Calculated properties

glassy TaLaHfOx (Ta:La:Hf = 64:22:14) by DFT (r2SCAN) (remark: a learned potential made the glass) => DC dielectric constant 20.250